Task: estimate the r2SCAN+rVV10 result for the band of the antisymmetric C-H stretch of CH3 bonded to N (the 2nd highest in wavenumber of 4 such; one mode per cell) at the reacting site after the step Hf(NEtMe)4 → Hf(NEtMe)3* + NEtMe* on bare α-quartz SiO2(0001), closed by siloxane bridges (1.4 nm² supercell) (remark: the product may have lower forms).
Answer: mean bond distance of the stretching bonds 1.086 Å and Cartesian harmonic force constant k coupling the two atoms along their bond 31.4 eV/Å²

Q: What does PBE0-D3(BJ)/SMD//B3LYP-D4 give for HF2⁻ attack on an InF2(H2O)-OIn(OH)2(H2O) cluster representing In2O3 with In–O bond rupture in aqueous medium (1 M etchant, 3 extra explicit solvent waters, competing path to the lowest found, bond from metal to incoming group forms first) (remark: this method missed its lab check; the metal has fewer neighbors than in many solids, so may react far more easily than its film; the metal may hold too few waters; ωB97M-V's barriers on metals are below measured ones; forms with a further bridge, which can be much lower, were left out)?
A: The free energy of activation ΔG_act (25 °C, max. rise from reactants or any prior minimum) is 47.8 kJ/mol.

Task: estimate the DFT-r2SCAN result for substitutional Cl on the Al site in Al3Sc (scandium trialuminide) (space group Pm-3m, cubic).
Answer: relaxation volume in a 216-site supercell 9.0 Å3, shortest defect–Al distance 2.82 Å, Cl defect-atom offset from the site center, Δr 0.36 Å and net atomic charge of the Cl defect atom from Bader analysis -0.99 e

Q: What does DFT-r2SCAN give for the (20-23) twin boundary in WC-type MoP (remark: not checked against measurements)?
A: The work of separation (W_sep) is 3.62 J/m2.

Q: What does r2SCAN-D4//PBE0-D3(BJ) give for gaseous Al(CH3)2Cl (partial pressure 10 Pa in 100 Pa of N2) (remark: not checked against measurements)?
A: The log10 of the equilibrium share of formula units existing as monomer at 100 °C is -2.1, the log10 of the equilibrium share of formula units existing as monomer at 200 °C is -0.3, the log10 of the equilibrium share of formula units existing as monomer at 300 °C is 0.0 and the log10 of the equilibrium share of formula units existing as monomer at 400 °C is 0.0.

Q: What does DFT-r2SCAN give for Pb at the Σ9 (221)[1-10] symmetric tilt grain boundary in fcc Al (one solute atom per 0.96 nm²) (remark: not checked against measurements)?
A: The free-surface segregation energy, ΔE_seg^FS, relative to substitutional solute in bulk Al, for the lowest-energy site on either fracture surface (negative = segregation favored) is -2.33 eV.

Q: What does ωB97M-V//ωB97X-D3(BJ) give for the Rh(PF3)4 + H channel of gas-phase RhH(PF3)4 dissociation (remark: not checked against measurements)?
A: The 0 K bond dissociation energy is 3.25 eV.

Q: What does optB88-vdW//rev-vdW-DF2 give for an adlayer of NH on Si-terminated ZrSi2(021) (axes c < a < b) (0.92 nm² cell) (remark: not checked against measurements; the surface itself rearranges; at best metastable in rev-vdW-DF2; may be far too high, as forms that rebuild the surface were set aside)?
A: The ΔEf per adsorbate at 17.5 nm^-2 vs. NH3(g) and H2(g), mean is -0.31 eV.